r²SCAN+rVV10 predicts that HBr adsorption on AlN(0001) covered by OH on 0.75 and H2O on 0.25 of the top Al atoms (associative (non-dissociative) adsorption at 1.00 nm⁻²) (remark: the slab has an unscreened polarization field; the surface is metastable, as it has a lower form; at best metastable, as a reacted form is lower in r2SCAN+rVV10) has a shortest hydrogen bond (Br-H···O, from the adsorbate's H to the acceptor) of 1.98 Å and a largest change in Br-H bond length on adsorption of 0.018 Å.